## monoclinic lead titanium oxide (PbTiO₃) in C2/c, Pbᵢ center
DFT-HSE06 results
donor level (+1/0) above Ev: 2.83 eV
donor level (+1/0) below Ec: 1.03 eV
transition level (0/−2) above Ev: 3.20 eV
transition level (0/−2) below Ec: 0.66 eV

## CaGa2Se4 in I422, interstitial Se, in the growth that favours it most
r2SCAN+rVV10 with HSE06 band edges results
defect formation energy of the +2 charge state for EF at the valence band edge: -1.52 eV
defect formation energy of the +1 charge state for EF at the valence band edge: -0.22 eV
defect formation energy of the 0 charge state for EF at the valence band edge: 1.73 eV
defect formation energy of the -1 charge state for EF at the valence band edge: 3.78 eV
defect formation energy of the -2 charge state for EF at the valence band edge: 6.26 eV